First-principles data

RbPH2Cl8 in P-1 | r2SCAN+rVV10 | H–Cl nearest-neighbor distance 1.30 Å | P–Cl nearest-neighbor distance 2.14 Å | Rb–Cl nearest-neighbor distance 3.42 Å
NaLaNb2O7 in I-4m2 | r2SCAN | hole eff. mass (ab plane) 2.1 m₀
AgIn₅Te₈ in C2, no. 5 | r2SCAN+rVV10 | C44 20.2 GPa | C55 8.7 GPa | C66 20.7 GPa | C15 0.1 GPa | C25 0.1 GPa | C35 -0.2 GPa
Sr₆PdPt₂ in P-31m, no. 162 | r2SCAN | average partial charge on strontium by Bader partitioning 1.14 e | average partial charge on palladium by Bader partitioning -2.58 e | average partial charge on platinum by Bader partitioning -2.13 e
Sr2Ag3Sn in Cm | r2SCAN | shear modulus 19.4 GPa | Young's modulus of elasticity 50.8 GPa | ν 0.31 | ρ_calc 6.43 g cm⁻³ | incompressibility K 43.8 GPa | universal anisotropy 0.54
C₆H₄AgNO₂ in P2₁/c, no. 14 | r2SCAN+rVV10 | occupation n_4d per Ag atom 9.9 | occupied Ag 4d band center relative to the valence band maximum -1.76 eV | occupation n_2p per C atom 2.7 | occupied C 2p band center relative to the valence band maximum -5.62 eV | occupation n_2p per O atom 4.7 | occupied O 2p band center relative to the valence band maximum -3.37 eV
ScTi₂N₃ in Immm, no. 71 | r2SCAN | dip position in the reflection spectrum 500 nm | minimum reflectance of the dip 10 %
CrWO₄ in P2₁/c, no. 14 | r2SCAN+U | C46 -47.3 GPa
Ca2Ru2Zn in Immm | r2SCAN | bare plasma frequency ω_pl 5.04 eV | root-mean-square Fermi velocity 7.37 ×10⁵ m/s | resistivity–mean free path product (ρλ) 15.4 ×10⁻¹⁶ Ω m² | plasma frequency along the direction where it is lowest 2.32 eV | maximum plasma frequency 7.61 eV | ρλ product along the best axis 7.54 ×10⁻¹⁶ Ω m²
ScZrNiPt in F-43m, no. 216 | r2SCAN | reflectivity at 450 nm 36 % | reflectivity at 550 nm 40 % | reflectivity at 633 nm 48 % | reflectivity at 650 nm 49 %
BaCaN in R3m, no. 160 | r2SCAN+rVV10 | shear modulus 10.8 GPa | Young's modulus of elasticity 28.9 GPa | ν 0.33 | ρ_calc 3.71 g cm⁻³ | incompressibility K 27.7 GPa | universal anisotropy 12
Ta₃GeC₂ in P6₃/mmc, no. 194 | r2SCAN | reflectivity at 450 nm 59 % | reflectivity at 550 nm 60 % | reflectivity at 633 nm 61 % | reflectivity at 650 nm 62 %